Crystal, Symmetry, Method, Effective hole mass parallel to the ab plane [m0], Effective mass of holes in the c direction [m0]
F₆Fr₂NaNi, "I4/mmm, #139", r2SCAN+U, 16, 7.1
FrGdMo₂O₈, "P3̄m1, #164", r2SCAN+U, 11, 4.5